Relaxed structures from a DFT study of an As vacancy near the interface of Al2O3 on As-terminated In0.5Ga0.5As(001)

They can include metastable forms and reference structures, such as a clean host or a free molecule. Learned potentials proposed many of the starting structures, and made any amorphous part.

A periodic cell (Al58As55Ga24H4In24O81, charge -1), relaxed in r2SCAN:
246
Lattice="11.849 0 0 0 11.7451 0 -0.5169 -0.4714 31.2563" pbc="T T T"
As 0.893 0.697 0.199
As 7.961 2.057 0.243
As 4.127 4.688 0.218
As 8.091 7.728 0.234
As 10.597 4.776 0.406
H 5.234 5.701 0.46
As 0.62 6.45 0.523
As 3.412 9.3 0.625
As 9.573 9.678 0.643
In 11.758 2.699 1.571
In 5.734 8.688 1.568
Ga 2.593 11.416 1.605
In 5.692 2.882 1.69
Ga 8.491 -0.027 1.751
Ga 2.582 5.665 1.913
Ga 8.954 5.897 1.852
In 11.641 8.562 1.907
As 4.054 1.252 3.011
As 10.043 1.336 3.126
As 7.337 4.372 3.121
As 4.13 7.146 3.194
As 7.208 10.138 3.206
As 1.369 4.064 3.301
As 1.342 10.088 3.318
As 10.073 7.235 3.521
Ga 8.642 2.781 4.592
Ga 2.791 2.669 4.687
In 5.64 5.654 4.707
Ga 2.746 8.584 4.696
In 5.596 11.609 4.652
In 11.526 11.561 4.695
In 11.657 5.584 4.787
Ga 8.585 8.699 4.779
As 1.359 1.244 6.135
As 7.255 1.32 6.084
As 4.082 4.154 6.187
As 9.976 4.16 6.177
As 1.383 7.128 6.182
As 7.219 7.163 6.159
As 4.067 10.092 6.154
As 9.965 10.127 6.219
In 11.636 2.721 7.646
Ga 8.598 5.677 7.603
In 11.582 8.589 7.637
Ga 2.686 11.525 7.63
Ga 8.592 11.613 7.62
In 5.693 2.727 7.663
Ga 2.688 5.636 7.652
In 5.639 8.614 7.659
As 4.049 1.261 9.087
As 9.986 1.291 9.086
As 7.246 4.247 9.11
As 4.053 7.093 9.094
As 9.965 7.106 9.081
As 1.327 10.067 9.096
As 7.258 10.105 9.069
As 1.315 4.22 9.168
Ga 2.659 8.532 10.543
Ga 8.605 8.603 10.534
Ga 2.739 2.744 10.603
Ga 8.647 2.79 10.551
In 5.624 5.67 10.639
In 5.636 11.527 10.55
In 11.578 11.556 10.557
In 11.435 5.606 10.668
As 7.295 1.272 11.918
As 4.027 10.028 11.945
As 1.256 1.368 12.009
As 1.292 7.052 12.014
As 7.186 7.216 12.032
As 10.036 10.004 11.977
As 4.15 4.124 12.174
As 9.762 4.236 12.214
Ga 8.712 -0.182 13.341
Ga 2.64 11.531 13.293
Ga 2.622 5.582 13.52
In 11.565 8.511 13.525
In 5.614 8.675 13.549
In 11.516 2.813 13.59
In 5.86 2.626 13.658
Ga 8.154 5.702 13.775
As 4.035 1.124 14.765
As 1.332 10.142 14.79
As 3.971 7.076 14.896
As 9.84 7.061 14.913
As 7.317 10.255 14.853
As 9.986 1.202 14.988
As 1.275 4.211 15.151
Ga 7.818 2.351 15.544
In 5.886 5.657 16.088
Ga 2.791 8.783 16.289
Ga 8.704 8.773 16.297
Ga 2.781 2.525 16.368
In 5.497 11.45 16.418
In 11.412 5.749 16.569
In -0.166 11.489 16.565
As 4.64 3.614 17.543
As 6.597 7.897 17.486
As 0.668 7.973 17.504
H 8.381 0.318 17.646
As 2.067 0.554 17.698
As 7.231 1.312 17.73
As 4.633 9.458 17.872
As 10.555 9.479 17.894
As 10.011 4.521 18.391
H 0.97 7.687 18.962
Al 3.14 4.033 19.317
O 1.541 4.745 19.742
O 9.705 -0.111 19.751
O 0.078 2.103 19.902
Al -0.067 3.905 19.891
O 7.022 5.952 19.863
Al 7.014 7.879 19.892
Al 1.614 1.132 19.979
Al 8.794 5.801 20.024
Al 7.498 1.817 20.132
O 7.026 9.671 20.131
O 4.604 0.368 20.325
Al 10.453 1.263 20.396
O 2.862 2.518 20.379
Al 8.428 10.728 20.434
O 9.128 2.462 20.52
O 3.939 5.207 20.507
O 8.837 7.594 20.468
Al 5.735 10.87 20.632
O 6.123 2.821 20.711
Al 4.521 1.984 20.756
Al 5.583 5.786 20.846
O 7.23 0.225 20.919
Al 2.255 5.886 21.01
O 5.552 7.556 21.085
O 1.162 -0.018 21.227
O 2.724 7.575 21.382
O 0.479 6.425 21.579
O 11.303 3.824 21.705
O 8.851 5.033 21.666
Al 9.883 8.352 21.74
O -0.238 8.941 21.808
O 9.208 10.018 21.887
Al 4.239 8.357 21.991
O 4.839 10.072 22.015
Al 9.367 3.383 22.075
O 10.541 1.036 22.222
Al 1.157 7.912 22.335
Al 0.727 10.466 22.296
O 6.293 5.156 22.397
O 4.416 2.706 22.481
Al 6.215 3.354 22.465
O 2.12 4.882 22.527
O 7.839 2.588 22.684
Al 0.298 5.069 22.656
Al 2.835 3.368 22.93
Al 7.951 5.951 22.925
O 9.312 7.236 23.039
O 2.002 9.475 22.985
Al 9.858 11.258 22.957
Al -0.36 2.14 23.286
O 1.359 2.554 23.365
Al 4.872 11.017 23.573
O 5.956 0.792 23.735
O 4.158 7.767 23.705
O 11.418 10.847 23.681
O 10.117 3.169 23.762
O 8.564 0.012 24.006
Al 7.549 1.481 24.022
O 3.604 0.558 24.13
O 1.302 7.388 24.054
O 6.114 3.208 24.315
O -0.291 5.247 24.335
O 7.107 7.079 24.26
O 8.311 4.919 24.401
O 6.214 10.052 24.368
Al 4.707 1.964 24.471
Al 2.641 8.641 24.523
O 3.324 3.352 24.698
Al 8.84 7.633 24.721
Al 5.424 7.235 24.802
O 3.834 10.014 24.83
O -0.009 1.468 24.933
O 9.103 9.3 24.872
Al 9.986 4.521 24.996
Al 7.828 10.407 24.969
Al 6.695 4.669 25.116
Al -0.118 -0.229 25.289
Al 1.549 2.401 25.257
O 5.144 5.538 25.313
Al 0.883 6.21 25.303
Al 3.055 -0.277 25.66
O 7.963 1.704 25.795
O 1.36 10.761 25.845
Al 3.66 4.666 25.88
O 2.508 5.927 25.95
O 9.693 6.7 25.937
Al 5.388 9.909 25.987
O 2.498 1.308 26.302
O 5.003 1.959 26.287
O 1.022 3.662 26.309
O 5.367 8.149 26.33
O 2.291 8.474 26.287
O 10.391 0.096 26.447
O 9.897 3.54 26.484
Al 9.607 1.737 26.572
O 7.126 10.35 26.6
Al 6.619 2.341 26.77
O 6.838 4.109 26.763
O 0.36 6.763 26.905
O 4.422 11.112 26.899
Al 10.61 7.529 27.231
O 11.173 9.239 27.232
Al 1.162 9.571 27.286
O 3.571 3.865 27.492
Al 2.19 7.021 27.473
Al 3.55 2.038 27.558
Al 10.679 10.836 27.926
Al 1.136 3.651 28.033
Al 5.236 7.646 28.053
O 3.869 6.539 28.249
Al 7.751 10.017 28.224
Al 9.729 3.728 28.33
O 8.473 8.441 28.271
O 0.527 11.124 28.326
O 9.433 1.943 28.357
O 6.955 2.024 28.434
Al 6.783 4.863 28.357
O 6.617 6.601 28.415
O 1.812 8.477 28.628
O 1.904 2.127 28.652
O -0.459 4.106 28.737
O 1.718 5.303 28.729
O 9.11 11.109 28.686
Al 4.798 11.214 28.663
O 8.491 4.935 28.769
O 10.388 6.757 28.836
O 4.731 9.169 28.815
O 4.512 1.339 28.913
Al 3.649 4.908 29.009
O 6.604 11.152 29.025
Al 8.476 6.865 29.088
Al 8.059 0.798 29.195
O 3.023 11.057 29.228
O 5.474 4.11 29.253
Al 1.581 0.448 29.353
Al -0.042 5.741 29.372
Al 3.076 9.291 29.591
Al 5.726 2.359 29.709
H 9.497 9.428 30.476

A periodic cell (Al58As55Ga24H4In24O81, charge -1), relaxed in r2SCAN:
246
Lattice="11.849 0 0 0 11.7451 0 -0.5169 -0.4714 31.2563" pbc="T T T"
As 0.92 0.728 0.212
As 4.129 4.697 0.203
As 8.102 7.731 0.249
As 7.947 2.068 0.251
As 10.625 4.803 0.396
H 5.236 5.717 0.421
As 0.647 6.476 0.504
As 3.449 9.335 0.632
As 9.586 9.687 0.645
In 11.783 2.732 1.571
In 5.767 8.702 1.568
Ga 2.625 11.448 1.606
In 5.704 2.919 1.693
Ga 8.509 -0.013 1.755
Ga 8.979 5.914 1.848
Ga 2.603 5.689 1.905
In 11.666 8.583 1.9
As 4.083 1.283 3.008
As 10.067 1.363 3.116
As 7.364 4.402 3.116
As 4.161 7.166 3.184
As 7.233 10.155 3.21
As 1.397 4.091 3.299
As 1.37 10.114 3.304
As 10.1 7.252 3.511
Ga 8.667 2.809 4.581
In 5.631 11.645 4.644
Ga 2.825 2.699 4.682
In 5.685 5.696 4.707
Ga 2.783 8.618 4.676
In 11.564 11.594 4.684
In 11.685 5.611 4.779
Ga 8.62 8.718 4.774
As 1.402 1.271 6.129
As 7.297 1.345 6.073
As 4.098 10.133 6.136
As 4.138 4.178 6.169
As 9.994 4.196 6.165
As 1.416 7.163 6.15
As 7.25 7.208 6.176
As 10.009 10.145 6.197
Ga 8.643 -0.115 7.592
In 11.656 2.749 7.611
Ga 2.742 5.679 7.597
Ga 8.628 5.709 7.613
In 11.634 8.622 7.623
Ga 2.737 11.561 7.633
In 5.742 2.75 7.658
In 5.685 8.699 7.661
As 4.058 7.179 9.04
As 4.115 1.279 9.095
As 10.057 1.267 9.052
As 1.373 4.25 9.076
As 7.296 4.255 9.116
As 10.003 7.165 9.07
As 1.373 10.1 9.094
As 7.291 10.198 9.086
Ga 8.715 2.732 10.503
Ga 2.756 2.78 10.537
In 5.606 5.73 10.538
Ga 8.647 8.686 10.519
In 5.723 -0.116 10.649
In 11.558 5.662 10.565
Ga 2.714 8.605 10.561
In 11.643 11.567 10.585
As 7.24 7.211 11.921
As 1.373 1.361 11.995
As 10.024 4.127 12.031
As 1.307 7.126 12.008
As 4.14 10.043 11.99
As 10.027 10.103 12.024
As 7.354 1.4 12.053
As 4.107 4.201 12.054
Ga 2.858 -0.091 13.342
Ga 8.253 5.38 13.282
Ga 8.769 -0.057 13.481
In 6.219 3.334 13.535
Ga 2.609 5.586 13.455
In 11.517 8.525 13.521
In 5.746 8.63 13.549
In 11.605 2.689 13.617
As 4.336 1.422 14.682
As 1.395 10.208 14.738
As 9.713 6.871 14.778
As 3.967 7.085 14.847
As 7.372 10.241 14.873
As 1.318 4.201 15.121
As 10.011 1.308 15.152
Ga 8.748 8.668 16.185
Ga 2.799 8.841 16.226
Ga 2.797 2.48 16.303
Ga 8.356 3.212 16.281
In 5.6 -0.169 16.363
In 11.374 5.701 16.457
In -0.133 11.487 16.509
In 5.203 5.836 16.772
As 0.682 7.906 17.392
As 6.536 7.98 17.518
H 8.452 0.328 17.702
As 2.1 0.564 17.72
As 4.556 3.492 17.72
As 7.322 1.332 17.759
As 10.583 9.403 17.785
As 4.601 9.604 17.822
As 9.984 4.496 18.351
H 0.979 7.59 18.847
Al 3.045 3.965 19.444
O 9.674 -0.233 19.752
O 1.455 4.687 19.777
Al -0.141 3.8 19.891
O 6.929 5.924 19.854
Al 6.946 7.864 19.909
Al 1.595 1.073 20.033
O 0.033 2 19.968
Al 8.7 5.745 19.997
Al 7.482 1.745 20.152
O 6.968 9.644 20.168
O 4.554 0.36 20.334
O 8.789 7.531 20.428
Al 10.433 1.092 20.487
Al 8.373 10.692 20.492
O 9.141 2.341 20.553
O 2.789 2.504 20.611
O 3.867 5.179 20.562
Al 5.683 10.853 20.644
O 6.123 2.799 20.722
Al 4.525 1.97 20.783
Al 5.519 5.771 20.888
O 7.178 0.184 20.987
Al 2.169 5.859 21.047
O 5.484 7.539 21.099
O 1.179 -0.096 21.257
O 2.664 7.54 21.409
O 8.786 4.986 21.638
O 0.418 6.404 21.612
O 11.2 3.841 21.652
Al 9.868 8.281 21.675
O -0.274 8.918 21.832
O 9.154 9.908 21.885
Al 9.355 3.341 22.035
Al 4.172 8.344 22.01
O 4.777 10.057 22.026
O 10.537 0.78 22.281
Al 0.688 10.431 22.349
O 6.268 5.15 22.423
Al 1.108 7.878 22.381
O 4.433 2.676 22.51
Al 6.207 3.348 22.468
O 2.032 4.799 22.524
Al 0.223 5.012 22.649
O 7.82 2.593 22.685
Al 2.752 3.238 22.783
Al 7.957 5.926 22.934
O 9.324 7.19 23.005
O 1.968 9.425 23.024
Al 9.779 10.929 23.181
Al 11.445 1.906 23.325
O 1.285 2.449 23.325
Al 4.827 11 23.583
O 10.112 3.021 23.711
O 4.128 7.741 23.72
O 5.922 0.768 23.762
O 11.441 10.748 23.802
O 8.511 0.049 24.022
Al 7.506 1.5 24.028
O 3.564 0.537 24.126
O 1.256 7.333 24.089
O 7.118 7.094 24.23
O 6.123 3.177 24.328
O -0.375 5.193 24.335
Al 4.667 1.96 24.45
O 8.332 4.888 24.411
O 6.169 10.03 24.374
O 3.257 3.318 24.638
Al 8.841 7.74 24.636
Al 2.61 8.595 24.556
O 9.096 9.455 24.551
Al 5.424 7.212 24.784
Al 9.978 4.325 24.921
O 3.799 9.989 24.851
O -0.007 1.416 25.003
Al 7.757 10.463 24.959
Al 6.697 4.646 25.117
Al 1.548 2.396 25.224
O 5.139 5.51 25.28
Al 0.839 6.123 25.322
Al -0.11 -0.272 25.382
Al 3.047 -0.283 25.675
O 7.923 1.682 25.822
Al 3.63 4.637 25.821
O 2.493 5.912 25.944
O 1.378 10.751 25.924
O 9.601 6.97 25.967
Al 5.356 9.871 25.993
O 2.483 1.31 26.297
O 4.967 1.974 26.276
O 1.002 3.682 26.259
O 5.356 8.114 26.32
O 2.267 8.451 26.318
O 10.351 0.056 26.484
O 9.882 3.478 26.469
Al 9.558 1.685 26.605
O 7.142 10.278 26.598
Al 6.581 2.34 26.777
O 6.833 4.104 26.764
O 0.323 6.73 26.913
O 4.439 11.119 26.888
Al 10.608 7.562 27.253
O 11.171 9.26 27.269
Al 1.165 9.566 27.335
Al 3.528 2.046 27.546
O 3.542 3.868 27.459
Al 2.172 6.995 27.478
Al 1.126 3.663 27.992
Al 10.658 10.838 27.99
Al 5.231 7.632 28.05
O 3.86 6.537 28.25
Al 9.716 3.716 28.323
Al 7.724 10.027 28.258
O 9.407 1.938 28.38
O 6.925 2.035 28.443
Al 6.777 4.858 28.356
O 6.613 6.593 28.42
O 8.436 8.47 28.366
O 0.502 11.138 28.367
O 1.881 2.142 28.632
O -0.471 4.112 28.698
O 1.707 5.306 28.705
O 1.798 8.457 28.657
O 9.08 11.122 28.724
Al 4.778 11.225 28.653
O 8.486 4.925 28.765
O 10.367 6.766 28.843
O 4.726 9.167 28.793
O 4.482 1.346 28.909
Al 3.641 4.902 28.985
O 6.575 11.176 29.015
Al 8.462 6.866 29.099
Al 8.027 0.813 29.217
O 5.448 4.112 29.232
O 3.004 11.049 29.199
Al 1.577 0.466 29.357
Al -0.059 5.743 29.353
Al 3.08 9.284 29.591
Al 5.692 2.366 29.717
H 9.506 9.423 30.476

A periodic cell (Al58As55Ga24H4In24O81, charge -1), relaxed in r2SCAN:
246
Lattice="11.849 0 0 0 11.7451 0 -0.5169 -0.4714 31.2563" pbc="T T T"
As 0.894 0.701 0.204
As 7.966 2.061 0.245
As 4.135 4.698 0.222
As 8.101 7.737 0.237
As 10.62 4.798 0.405
H 5.243 5.716 0.444
As 0.643 6.471 0.524
As 3.427 9.314 0.634
As 9.588 9.687 0.635
In 11.777 2.717 1.564
In 5.754 8.703 1.561
Ga 2.609 11.434 1.599
Ga 8.508 -0.015 1.748
In 5.708 2.903 1.686
Ga 8.97 5.911 1.845
Ga 2.601 5.685 1.916
In 11.658 8.582 1.902
As 4.075 1.273 2.996
As 10.064 1.355 3.116
As 7.358 4.392 3.111
As 4.158 7.164 3.187
As 7.229 10.15 3.199
As 1.391 4.078 3.294
As 1.363 10.108 3.307
As 10.09 7.249 3.508
Ga 8.662 2.802 4.577
In 5.624 11.638 4.633
Ga 2.821 2.688 4.675
In 5.679 5.686 4.701
Ga 2.776 8.612 4.677
In 11.557 11.587 4.684
In 11.678 5.603 4.769
Ga 8.61 8.713 4.769
As 1.397 1.263 6.123
As 7.29 1.335 6.066
As 1.407 7.155 6.144
As 4.093 10.128 6.13
As 4.129 4.17 6.162
As 9.988 4.19 6.157
As 7.243 7.199 6.168
As 10 10.137 6.192
In 5.736 2.744 7.648
In 11.648 2.741 7.6
Ga 2.733 5.671 7.59
Ga 8.621 5.702 7.605
In 11.624 8.614 7.617
Ga 2.731 11.555 7.626
Ga 8.635 11.62 7.588
In 5.677 8.689 7.651
As 10.05 1.261 9.043
As 4.051 7.172 9.03
As 4.108 1.276 9.084
As 1.359 4.244 9.067
As 7.288 4.25 9.106
As 9.994 7.157 9.062
As 1.365 10.094 9.083
As 7.285 10.18 9.079
Ga 8.707 2.727 10.491
Ga 2.746 2.777 10.522
In 5.604 5.729 10.529
Ga 2.705 8.598 10.548
Ga 8.638 8.668 10.519
In 5.717 -0.125 10.627
In 11.544 5.653 10.558
In 11.637 11.562 10.577
As 7.236 7.19 11.933
As 1.369 1.36 11.983
As 7.347 1.388 12.029
As 10.009 4.119 12.027
As 4.092 4.204 12.034
As 1.298 7.119 11.993
As 4.134 10.04 11.969
As 10.019 10.095 12.01
Ga 2.856 -0.095 13.323
Ga 8.239 5.348 13.306
Ga 2.602 5.59 13.447
Ga 8.764 -0.061 13.463
In 6.174 3.294 13.508
In 11.509 8.516 13.505
In 5.74 8.638 13.533
In 11.603 2.69 13.605
As 4.332 1.415 14.673
As 1.386 10.206 14.709
As 9.71 6.864 14.774
As 3.946 7.118 14.827
As 7.367 10.242 14.86
As 10.003 1.309 15.128
As 1.313 4.206 15.11
Ga 8.74 8.667 16.169
Ga 2.794 8.874 16.221
Ga 2.802 2.492 16.291
Ga 8.418 3.271 16.271
In 5.616 -0.156 16.361
In 11.389 5.724 16.456
In -0.14 11.492 16.465
In 5.177 5.886 16.747
As 0.677 7.94 17.392
As 6.539 7.993 17.527
H 8.464 0.352 17.702
As 2.096 0.546 17.667
As 7.339 1.368 17.74
As 4.582 3.538 17.664
As 10.565 9.427 17.758
As 4.605 9.623 17.819
As 10.03 4.551 18.388
H 0.959 7.619 18.848
Al 3.086 3.981 19.411
O 9.723 -0.192 19.804
O 1.504 4.717 19.779
O 0.058 2.06 19.901
Al -0.092 3.856 19.912
O 6.978 5.94 19.862
Al 6.974 7.873 19.92
Al 1.601 1.089 19.968
Al 8.749 5.781 20.029
Al 7.474 1.774 20.137
O 6.998 9.656 20.171
O 4.579 0.352 20.353
Al 10.44 1.211 20.418
O 9.119 2.416 20.535
O 2.823 2.48 20.46
O 3.904 5.186 20.548
O 8.806 7.569 20.48
Al 8.401 10.706 20.475
O 6.107 2.793 20.74
Al 5.716 10.86 20.659
Al 4.506 1.96 20.802
Al 5.554 5.768 20.875
O 7.213 0.202 20.976
Al 2.218 5.872 21.043
O 5.518 7.538 21.108
O 1.14 -0.063 21.208
O 2.693 7.558 21.4
O 0.451 6.405 21.605
O 11.275 3.803 21.708
O 8.823 5.003 21.662
Al 9.857 8.323 21.758
O -0.265 8.919 21.823
O 9.173 9.978 21.926
Al 4.205 8.345 22.013
O 4.811 10.055 22.035
Al 9.353 3.352 22.079
O 10.531 1 22.247
Al 0.706 10.443 22.302
O 6.279 5.135 22.411
Al 1.128 7.894 22.36
O 4.404 2.689 22.513
Al 6.208 3.332 22.486
O 2.087 4.852 22.549
O 7.83 2.569 22.707
Al 0.267 5.04 22.672
Al 2.805 3.333 22.935
Al 7.939 5.921 22.937
O 1.981 9.456 22.999
Al 9.842 11.22 22.981
O 9.295 7.201 23.053
Al -0.382 2.099 23.319
O 1.333 2.517 23.378
Al 4.856 11 23.591
O 4.133 7.747 23.722
O 11.409 10.824 23.699
O 5.942 0.775 23.756
O 10.107 3.146 23.771
O 8.552 -0.011 24.027
Al 7.538 1.457 24.038
O 3.588 0.541 24.144
O 1.277 7.374 24.077
O 6.1 3.194 24.333
O -0.314 5.227 24.35
O 7.088 7.046 24.276
O 8.3 4.894 24.41
O 6.198 10.031 24.38
Al 4.691 1.951 24.484
Al 2.62 8.625 24.543
O 3.296 3.33 24.709
Al 8.82 7.607 24.736
Al 5.403 7.214 24.815
O 3.818 9.996 24.845
O 9.086 9.274 24.875
O -0.028 1.446 24.966
Al 9.971 4.493 25.008
Al 7.813 10.383 24.982
Al 6.68 4.66 25.127
Al -0.132 -0.256 25.31
Al 1.536 2.382 25.274
O 5.123 5.518 25.323
Al 0.863 6.186 25.32
Al 3.043 -0.294 25.675
O 7.952 1.687 25.808
Al 3.638 4.646 25.887
O 1.349 10.74 25.86
O 2.491 5.912 25.961
O 9.673 6.682 25.954
Al 5.375 9.889 26.001
O 2.484 1.289 26.318
O 4.987 1.951 26.3
O 1.007 3.65 26.315
O 5.354 8.13 26.339
O 2.278 8.456 26.307
O 10.37 0.069 26.461
O 9.884 3.518 26.496
Al 9.594 1.715 26.587
O 7.113 10.329 26.613
Al 6.607 2.332 26.775
O 6.831 4.099 26.771
O 0.342 6.746 26.919
O 4.416 11.101 26.906
Al 10.592 7.515 27.244
O 11.16 9.223 27.244
Al 1.15 9.553 27.304
O 3.553 3.851 27.502
Al 2.175 7.001 27.49
Al 3.538 2.024 27.571
Al 10.663 10.816 27.942
Al 1.128 3.642 28.04
Al 5.226 7.631 28.064
Al 7.739 10.002 28.238
Al 9.72 3.712 28.341
O 3.86 6.525 28.258
O 8.468 8.428 28.275
O 0.512 11.108 28.337
O 9.425 1.926 28.371
O 6.945 2.008 28.437
Al 6.777 4.851 28.366
O 6.609 6.589 28.427
O 1.797 8.459 28.645
O 1.893 2.116 28.66
O -0.467 4.094 28.742
O 1.708 5.294 28.733
O 9.096 11.094 28.7
Al 4.789 11.202 28.671
O 8.482 4.919 28.781
O 10.375 6.744 28.849
O 4.722 9.157 28.818
O 4.502 1.326 28.926
Al 3.642 4.896 29.016
O 6.592 11.139 29.038
Al 8.468 6.854 29.098
Al 8.049 0.786 29.204
O 3.008 11.043 29.223
O 5.465 4.095 29.253
Al 1.569 0.436 29.357
Al -0.054 5.73 29.381
Al 3.067 9.279 29.596
Al 5.72 2.346 29.715
H 9.514 9.425 30.468

A periodic cell (Al58As55Ga24H4In24O81, charge -1), relaxed in r2SCAN:
246
Lattice="11.849 0 0 0 11.7451 0 -0.5169 -0.4714 31.2563" pbc="T T T"
As 0.911 0.666 0.211
As 7.962 2.028 0.243
As 4.127 4.649 0.206
As 8.111 7.695 0.244
As 10.618 4.739 0.394
H 5.236 5.662 0.443
As 0.638 6.418 0.514
As 3.44 9.27 0.619
As 9.599 9.646 0.637
In 11.78 2.671 1.573
In 5.764 8.655 1.559
Ga 2.622 11.381 1.603
In 5.712 2.849 1.683
Ga 8.511 11.683 1.743
Ga 8.984 5.853 1.847
Ga 2.603 5.63 1.908
In 11.668 8.527 1.901
As 4.092 1.208 3.006
As 10.07 1.296 3.117
As 7.374 4.324 3.111
As 4.165 7.108 3.18
As 7.244 10.094 3.204
As 1.401 4.026 3.299
As 1.377 10.046 3.311
As 10.112 7.188 3.513
Ga 8.676 2.728 4.592
In 5.641 11.57 4.65
Ga 2.834 2.627 4.674
In 5.693 5.62 4.684
Ga 2.789 8.546 4.687
In 11.564 11.523 4.682
In 11.702 5.549 4.79
Ga 8.627 8.648 4.771
As 1.409 1.194 6.119
As 7.315 1.248 6.095
As 4.119 10.045 6.148
As 4.161 4.097 6.156
As 10.015 4.116 6.165
As 1.446 7.083 6.18
As 7.268 7.114 6.153
As 10.022 10.068 6.202
In 11.676 2.668 7.618
Ga 2.795 5.588 7.614
Ga 8.647 5.627 7.601
In 11.644 8.549 7.633
Ga 2.742 11.482 7.619
Ga 8.65 11.513 7.631
In 5.759 2.673 7.654
In 5.698 8.571 7.654
As 4.125 1.199 9.076
As 10.051 1.209 9.058
As 1.422 4.157 9.079
As 7.304 4.194 9.11
As 4.142 7.037 9.098
As 10.018 7.067 9.069
As 1.405 10.011 9.096
As 7.331 9.995 9.108
Ga 8.703 2.692 10.507
In 11.612 5.592 10.533
Ga 2.761 8.491 10.542
In 5.715 11.462 10.542
In 11.642 11.491 10.546
Ga 2.81 2.708 10.557
Ga 8.653 8.469 10.623
In 5.713 5.627 10.671
As 7.303 1.254 11.919
As 1.404 1.263 11.959
As 10.062 4.101 12.001
As 1.353 7.046 11.998
As 4.174 9.917 11.98
As 10.07 9.978 11.984
As 4.16 4.102 12.15
As 7.364 6.95 12.205
Ga 8.751 -0.169 13.326
Ga 2.781 11.465 13.284
In -0.181 2.68 13.513
Ga 2.634 5.548 13.508
In -0.2 8.53 13.511
In 5.789 8.55 13.591
In 5.836 2.64 13.666
Ga 8.703 5.29 13.756
As 4.083 1.094 14.791
As 1.321 10.241 14.779
As 9.925 1.33 14.905
As 9.984 7.035 14.89
As 3.873 7.192 14.893
As 7.394 10.234 14.866
As 1.281 4.189 15.134
Ga 7.988 3.126 15.164
Ga 8.81 8.741 16.232
Ga 2.7 2.465 16.312
Ga 2.772 8.992 16.333
In 5.77 -0.094 16.438
In -0.26 -0.158 16.511
In 11.493 5.775 16.617
In 5.045 5.954 16.822
H 8.608 0.948 17.445
As 7.363 1.815 17.507
As 0.716 8.042 17.542
As 6.554 7.995 17.549
As 4.491 3.556 17.636
As 1.995 0.556 17.717
As 10.565 9.506 17.881
As 4.695 9.688 17.889
As 9.999 4.577 18.391
H 1.021 7.827 19.012
Al 3.047 4.007 19.425
O 9.623 -0.097 19.704
O 1.473 4.753 19.783
O 0.018 2.102 19.91
Al -0.134 3.905 19.913
O 6.974 5.956 19.879
Al 6.965 7.889 19.946
Al 1.559 1.132 20.016
Al 7.432 1.892 19.986
Al 8.756 5.816 20.041
O 6.973 9.665 20.188
O 4.458 0.384 20.326
Al 10.377 1.264 20.374
Al 8.337 10.774 20.422
O 2.781 2.532 20.508
O 9.068 2.478 20.499
O 3.883 5.214 20.54
O 8.785 7.605 20.486
Al 5.605 10.86 20.515
O 7.1 0.28 20.716
O 6.06 2.845 20.7
Al 4.473 1.985 20.801
Al 5.54 5.78 20.878
Al 2.191 5.904 21.045
O 5.495 7.548 21.109
O 1.105 -0.025 21.243
O 2.662 7.59 21.394
O 0.423 6.43 21.605
O 11.251 3.821 21.72
O 8.812 5.035 21.676
Al 9.815 8.383 21.754
O -0.302 8.949 21.826
O 9.147 10.06 21.869
Al 4.183 8.367 21.999
O 4.768 10.082 21.982
Al 9.317 3.371 22.067
O 10.482 1.034 22.203
Al 0.668 10.466 22.314
O 6.26 5.152 22.417
Al 1.091 7.918 22.362
O 4.396 2.71 22.509
Al 6.19 3.35 22.464
O 2.067 4.882 22.547
O 7.801 2.584 22.682
Al 0.245 5.065 22.673
Al 2.783 3.35 22.898
Al 7.923 5.953 22.944
O 9.268 7.248 23.046
O 1.937 9.474 23.006
Al 9.805 11.268 22.966
Al 11.445 2.123 23.275
O 1.313 2.54 23.35
Al 4.829 11.018 23.546
O 5.914 0.792 23.719
O 4.108 7.764 23.707
O 11.364 10.861 23.688
O 10.069 3.142 23.76
O 8.509 0.035 24.003
Al 7.495 1.504 24.036
O 3.561 0.558 24.118
O 1.247 7.383 24.074
O 6.099 3.192 24.324
O -0.347 5.237 24.35
O 7.069 7.074 24.269
O 6.166 10.054 24.349
O 8.284 4.917 24.414
Al 4.665 1.965 24.461
Al 2.594 8.638 24.533
O 3.274 3.346 24.684
Al 8.801 7.657 24.73
Al 5.38 7.224 24.797
O 9.061 9.33 24.825
O 3.791 10.013 24.818
O -0.045 1.469 24.93
Al 9.948 4.474 24.988
Al 7.777 10.422 24.951
Al 6.661 4.667 25.119
Al 1.516 2.402 25.244
Al -0.154 -0.225 25.296
O 5.103 5.526 25.302
Al 0.837 6.193 25.321
Al 3.018 -0.278 25.648
O 7.92 1.698 25.811
O 1.322 10.759 25.844
Al 3.614 4.658 25.868
O 2.473 5.93 25.951
O 9.644 6.752 25.96
Al 5.345 9.903 25.971
O 2.46 1.307 26.293
O 4.964 1.958 26.28
O 0.993 3.669 26.295
O 5.327 8.143 26.319
O 2.258 8.476 26.297
O 10.356 0.096 26.453
O 9.861 3.525 26.489
Al 9.562 1.727 26.584
O 7.087 10.336 26.587
Al 6.576 2.343 26.778
O 6.804 4.11 26.765
O 0.326 6.757 26.924
O 4.387 11.111 26.886
Al 10.579 7.539 27.248
O 11.144 9.245 27.241
Al 1.133 9.576 27.295
Al 3.516 2.032 27.55
O 3.536 3.86 27.483
Al 2.162 7.022 27.477
Al 10.648 10.84 27.933
Al 1.112 3.65 28.022
Al 5.21 7.642 28.045
O 3.842 6.538 28.248
Al 7.717 10.016 28.213
Al 9.701 3.721 28.339
O 8.442 8.443 28.281
O 0.498 11.129 28.328
O 9.401 1.938 28.368
O 6.921 2.027 28.441
Al 6.758 4.864 28.358
O 6.591 6.601 28.414
O 1.873 2.122 28.645
O 1.782 8.476 28.636
Al 4.769 11.211 28.649
O 11.366 4.107 28.72
O 1.698 5.295 28.725
O 9.075 11.105 28.683
O 8.465 4.931 28.772
O 10.361 6.759 28.85
O 4.71 9.169 28.8
O 4.48 1.336 28.906
Al 3.623 4.903 29
O 6.572 11.154 29.011
Al 8.451 6.863 29.09
Al 8.023 0.792 29.194
O 5.444 4.108 29.244
O 2.997 11.048 29.221
Al 1.561 0.443 29.354
Al -0.063 5.738 29.362
Al 3.06 9.283 29.588
Al 5.688 2.357 29.714
H 9.52 9.385 30.467
